Simulation summary

- FO₂V (space group P1, #1): r2SCAN E_f -2.64 eV per atom
- CoCu (space group P6̄m2, #187): PBEsol+DMFT at 600 K with a fixed double counting, paramagnetic gap in the paramagnetic DMFT spectral function 0.0 eV, effective mass enhancement from dynamical mean-field theory 2.77, Sommerfeld parameter γ per f.u. in dynamical mean-field theory (DMFT) 33.3 mJ/(mol K²), maximum instantaneous local moment along a single axis (DMFT) 1.65 Bohr magnetons, largest screened local moment along one axis from paramagnetic DMFT 1.00 Bohr magnetons
- Bi (space group P3̄m1, #164), start: HSE06: G0W0 from HSE06 with spin-orbit coupling classification margin from one-shot GW 0.71 eV, E_inv (G0W0, negative for inverted bands) -2.28 eV, lasting inversion energy from one-shot GW -0.71 eV
- FeGePdS₄Sn (space group P2₁/c, #14): r2SCAN+rVV10 mass density 5.63 g/cm^3, ΔE vs. competing phases 64 meV per atom, cohesive energy of the solid 4.12 eV per atom
- In2MoO5 (space group C2/c): HSE06 calculated band gap Eg 1.75 eV
- N₅TaW₂ (space group Pbca, #61): PET-MAD, harmonic, on a structure that the potential relaxed and DFT didn't lowest Γ-point optical phonon frequency from a machine-learned potential (negative if imaginary) 28 cm⁻¹, highest zone-centre mode wavenumber from an ML force field neglecting LO/TO splitting 1089 cm⁻¹, lowest phonon frequency at cell-doubling wavevectors from a machine-learning potential (negative if imaginary) 17 cm⁻¹, MLIP minimum phonon frequency ω_min (negative if imaginary, otherwise 0) 0 cm⁻¹, upper limit of the phonon spectrum predicted by an ML potential 1089 cm⁻¹, mean phonon frequency ⟨ω⟩ (MLIP) 446 cm⁻¹
- Ba₄Hf₃O₂₃Ta₈ (space group P3̄m1, #164): r2SCAN shear modulus G 120 GPa, elastic modulus (E) 300 GPa
- Co₂CuFeO₅ (space group Cm, #8): r2SCAN+U maximum local magnetic moment 3.84 Bohr magnetons, saturation magnetization 0.00 T, min(E_non-FM) − EFM -26 meV per magnetic atom